OH adsorbed on Al-terminated NiAl(100) was studied in r²SCAN+rVV10//rev-vdW-DF2 (remark: the same calculation in rev-vdW-DF2 missed its lab check), where its formation energy (reference species: H$_{2}$O(g), H$_{2}$(g)) equals -2.04 eV.
Within HISS, missing O atom near the interface of amorphous HfO$_{2}$ with amorphous In$_{2}$O$_{3}$ (layer: amorphous HfO$_{2}$, distance from interface 1: 4.1 Å, bonded atoms: 4 Hf, Fermi level: VBM of a-In$_{2}$O$_{3}$, reference: O$_{2}$ molecules) (remark: one site in one model; the defect moves or rebonds away from this site; a lower structure may be missing; not checked against measurements) is found to have a formation energy (q = +2) of -3.20 eV.
adsorbed SiF on tetragonal WSi$_{2}$(112) (Si termination, Si precoverage 16.9 nm⁻²) (periodic surface cell of 1.24 square nanometres) was studied in optB88-vdW//rev-vdW-DF2 (remark: the same calculation in rev-vdW-DF2 missed its lab check on clean surfaces; the surface itself rearranges; the layer rearranges into a lower form than its reference), where its formation energy referenced to gas-phase HF, SiH$_{4}$ and H$_{2}$ equals -1.99 eV and its adsorption energy penalty vs. the clean surface (positive = weaker binding) equals -0.81 eV.
Within RPBE//rev-vdW-DF2, CH$_{2}$C(CH$_{2}$)NH$_{2}$ on the Ni/Si-terminated NiSi(010) surface (b < a < c setting) (remark: the same calculation in rev-vdW-DF2 missed its lab check) is found to have a formation energy referenced to gas-phase CH$_{4}$, NH$_{3}$ and H$_{2}$ of 3.00 eV.